Calculated properties

- the reaction SiF3CH3* → SiF2CH3* + F* on Mo(110): harmonic transition-state theory on RPBE//rev-vdW-DF2 (remark: DFT didn't follow the whole path; the reactant is unbound in this method, so this means little) log10 of the forward rate constant in s⁻¹ at 200 °C 3.9, log10 of the forward rate constant in s⁻¹ at 300 °C 5.2, log10 of the forward rate constant in s⁻¹ at 400 °C 6.0
- H loss from AlH(N(CH<sub>3</sub>)<sub>3</sub>)* to form Al(N(CH<sub>3</sub>)<sub>3</sub>)* + H* on CoAl(110) (Al/Co-terminated): harmonic transition-state theory on optB88-vdW//rev-vdW-DF2 (remark: the same calculation in rev-vdW-DF2 missed its lab check on barriers) log10 of the forward rate constant in s⁻¹ at 200 °C 13.0, log10 of the forward rate constant in s⁻¹ at 300 °C 13.1, log10 of the forward rate constant in s⁻¹ at 400 °C 13.1, log10 of the reverse reaction rate per site in s⁻¹ at unit coverages and 300 °C 10.9
- AlH(CH<sub>3</sub>)<sub>2</sub>(ads) + Ti(CH<sub>3</sub>)Cl<sub>3</sub>(ads) → AlH(CH<sub>3</sub>)<sub>2</sub>Cl(ads) + Ti(CH<sub>3</sub>)Cl<sub>2</sub>(ads) on Al-terminated γ-TiAl(110): harmonic transition-state theory on optB88-vdW//rev-vdW-DF2 (remark: the same calculation in rev-vdW-DF2 missed its lab check on barriers) log10 of the forward rate constant in site⁻¹ s⁻¹ at 200 °C and unit coverages 4.0, log10 of the forward rate constant in site⁻¹ s⁻¹ at 300 °C and unit coverages 5.6, log10 of the forward rate constant in site⁻¹ s⁻¹ at 400 °C and unit coverages 6.7
- *SiClN(CH<sub>3</sub>)<sub>2</sub> → *SiN(CH<sub>3</sub>)<sub>2</sub> + *Cl on the Co/Si-terminated CoSi(100) facet: harmonic transition-state theory on r2SCAN+rVV10//rev-vdW-DF2 (remark: the same calculation in rev-vdW-DF2 missed its lab check on barriers; the saddle has no imaginary mode on a rigid slab; an earlier saddle may be higher; the slab's lower magnetic state isn't used) log10 of the forward rate constant in s⁻¹ at 200 °C 7.8, log10 of the forward rate constant in s⁻¹ at 300 °C 8.8, log10 of the forward rate constant in s⁻¹ at 400 °C 9.6
- elementary step CHCHC* + * → CHC* + CH* on Co(0001): harmonic transition-state theory on RPBE//rev-vdW-DF2 (remark: the barrier may be too low, as DFT didn't follow the whole path) log10 of the forward rate constant in s⁻¹ at 200 °C 4.1, log10 of the forward rate constant in s⁻¹ at 300 °C 5.7, log10 of the forward rate constant in s⁻¹ at 400 °C 6.8, log10 of the reverse reaction rate per site in s⁻¹ at unit coverages and 300 °C 4.7
- elementary step CO<sub>2</sub>* → CO* + O* on CO-precovered Ir(111) (5.8 CO/nm²), in-plane cell area 1.03 nm²: harmonic transition-state theory on RPBE//rev-vdW-DF2 log10 of the forward rate constant in s⁻¹ at 200 °C -4.1, log10 of the forward rate constant in s⁻¹ at 300 °C -1.6, log10 of the forward rate constant in s⁻¹ at 400 °C 0.2, log10 of the reverse reaction rate per site in s⁻¹ at unit coverages and 300 °C 1.7, log10(s<sub>r</sub>) at 300 °C, with s<sub>r</sub> the reactive sticking coefficient without blocking by the layer -16.3
- the reaction Al(C2H5)F* → AlF* + C2H5* on Al-terminated Al3Ti(110): harmonic transition-state theory on optB88-vdW//rev-vdW-DF2 (remark: the same calculation in rev-vdW-DF2 missed its lab check on barriers) log10 of the forward rate constant in s⁻¹ at 200 °C 7.4, log10 of the forward rate constant in s⁻¹ at 300 °C 8.3, log10 of the forward rate constant in s⁻¹ at 400 °C 9.0, log10 of the reverse reaction rate per site in s⁻¹ at unit coverages and 300 °C 12.7
- reaction MoCl* + H* → Mo* + HCl* on Mo/Si-terminated tetragonal MoSi2(110): harmonic transition-state theory on r2SCAN+rVV10//rev-vdW-DF2 (remark: the same calculation in rev-vdW-DF2 missed its lab check on barriers; a lower minimum lies just before the saddle) log10 of the forward rate constant in site⁻¹ s⁻¹ at 200 °C and unit coverages -11.2, log10 of the forward rate constant in site⁻¹ s⁻¹ at 300 °C and unit coverages -7.1, log10 of the forward rate constant in site⁻¹ s⁻¹ at 400 °C and unit coverages -4.2